DFT results

Crystal; Space group; Method; Elastic Debye temperature [K]
tetragonal Ga2AlAs3; I-4m2; MACE-MPA-0 (machine-learned potential); 315.0